DFT results

When the Ti interstitial (Ti(i)) in diamond cubic Si (defect charge +1, electron spin 3/2, local symmetry close to T_d) is calculated with PBEsol on HSE06 geometries, the combined contribution of all silicon atoms to the net spin magnetisation is 1.91 electrons and the combined contribution of all titanium atoms to the net spin magnetisation is 1.09 electrons.